r2SCAN+rVV10 gives a shorted FeCAP made of (001)-oriented Pca21 Hf0.5Zr0.5O2 and (0001)-oriented, zirconium-terminated ZrB2 electrodes (8 cation planes thick, ordered alloy, AlB2-type ZrB2 strained to fit the film, abrupt single-domain model, polarization counted from cubic fluorite, at the interface that the polarization points away from) (remark: not checked against measurements; the film became distorted at an interface) a Zr(film)–Zr(electrode) contacts per unit interface area of 12.6 per nm², a shortest Zr(film)–Zr(electrode) distance of 3.12 Å and a mean interfacial contact distance d(Zr–Zr) between film and electrode of 3.59 Å.